r2SCAN + spin-orbit coupling gives CdSe (Pmmn) an energy separation of the spin-split valence bands of 0.00 meV, a VB spin-splitting coefficient α of 0.00 eV Å, a conduction-band spin splitting of 0.00 meV and a conduction-band spin-splitting coefficient α of 0.00 eV Å.